First-principles data

AlB5N6 (R32), -1.6% uniaxial strain along [11-20] by MACE-MPA-0+D3(BJ) (machine-learned potential) (remark: doubtful: it relaxed to a cell whose proportions differ from the given one's by over 8%) => energy relative to the unstrained cell 1.127 meV/atom, uniaxial stress, positive in tension -5.956 GPa
Cl6 Cs2 Ge1 Sn1 (P4/mmm) by HSE06@PBE => calculated smallest direct gap 0.714 eV